Computed values

Within r2SCAN, monoclinic SnPt3Pd4 [No. 12] is found to have a C44 of 67.1 GPa, a C55 of 47.3 GPa, a C66 of 73.9 GPa, a C15 of -21.8 GPa, a C25 of -3.5 GPa and a C35 of 22.2 GPa.
tetragonal TiCu2Cs2Se4 [No. 132] was studied in r²SCAN+rVV10, where its ΔE_f equals -1.15 eV/atom.